Formula; Space group; Method; Result
TlKBr2; P4/mmm, tetragonal; r2SCAN+rVV10 shifted to the HSE06 gap; "long-wavelength refractive index 1.95; ε_∞ 3.80; index of refraction n for 589 nm light 2.04; Δn (long-wavelength limit) 0.005; birefringence Δn at 589 nm 0.004; Abbe value 14"
MoVZnO4; C2/c, monoclinic; r2SCAN+U; "average QTAIM charge of Zn 1.34 e; average QTAIM charge of V 1.93 e; average QTAIM charge of Mo 1.92 e; average QTAIM charge of O -1.30 e"
PdHf3Sb7; Pnma, orthorhombic; r2SCAN; "Sb 5p orbital occupancy per atom 3.4; occupied Sb 5p band center relative to the Fermi level -3.30 eV"
Ba8As5Cl; I-4; r2SCAN+rVV10; effective mass of electrons 0.63 m_e
Cu14AuAs; Amm2; r2SCAN; density of states at the Fermi level 0.32 per eV per atom
Y2Rh4Zn2B; I4/mmm; r2SCAN; "volume-normalised absorption cross-section of a small spherical particle in water over 400–700 nm 16 μm²/μm³; volume-normalised absorption cross-section of a small spherical particle in water over 700–1350 nm 6.0 μm²/μm³"
NbTa2Te4Se2; P3m1, trigonal; r2SCAN+rVV10; "electric field gradient V_zz at Nb -7.94 ×10²¹ V/m²; Nb quadrupolar asymmetry parameter η_Q 0.00; absolute value of eQV_zz/h at the niobium nucleus 61.4 MHz; max. NQR freq. (Nb) 10.2 MHz"
ScCuAs2O7; C2, monoclinic; HSE06; "computed direct band gap 2.36 eV; computed E_g (with SOC) 2.12 eV"